| Compound | System | Method | Remark | Net Bader charge on the adsorbate [e] | Work function change on adsorption [eV] | Highest harmonic wavenumber of the adsorbate [cm-1] |
|---|---|---|---|---|---|---|
| MoF5 adsorbed on Mo(110) already carrying 7.1 CH3 adsorbates per square nanometre | periodic surface cell of 1.12 square nanometres | rev-vdW-DF2 | the layer rearranges into a higher form than its reference, and a lower one may exist | -1.67 | 1.29 | 569 |